Calculated properties

Compound & Space group & System & Theory & Remark & Result \\
\hline
(110)-oriented Ni3CuAl2 surface & P4/mmm & d_slab = 6.1 Å & LDA & doubtful: it includes the strain energy of another functional's geometry & surface energy 1.94 J/m² \\
Zr3PdAu2Zn3 & P-62m & - & vdW-DF3-opt1 & doubtful: it includes the strain energy of another functional's geometry & formation energy -0.53 eV per atom \\